Calculated properties

formula  symmetry  functional  remark  result
Na2InSbI6  R3  r²SCAN  -  mean electronic relative permittivity 5.581; long-wavelength refractive index (mean over directions) 2.362
CsAcSe2  R-3m  r²SCAN+D3(BJ)-ATM  -  mean electronic relative permittivity 4.503; long-wavelength refractive index (mean over directions) 2.122; birefringence (extraordinary less ordinary index) -0.165
ZnCd3Te3S  Cm  GGA-PBEsol  doubtful  mean electronic relative permittivity 8.601; long-wavelength refractive index (mean over directions) 2.933
CdHgC4N4Se2S2  C2  GGA-PBEsol  -  mean electronic relative permittivity 3.546; long-wavelength refractive index (mean over directions) 1.883